[LAK on r2SCAN geometries] amorphous InGaZnO4 (cooled at 3 K/ps), Ga atom (bonded to 4 O; 3.58 Å from the defect) at an O vacancy (charge +2; the missing O was bonded to 1 In, 1 Ga and 2 Zn; nearest metals Zn at 2.1 Å, In at 2.2 Å, Zn at 2.3 Å, Ga at 2.6 Å and Ga at 3.6 Å) (remark: such values missed their lab check; a learned potential made the glass; includes a lasting rearrangement of the glass): ⁷¹Ga quadrupolar coupling constant C_Q = -6.3 MHz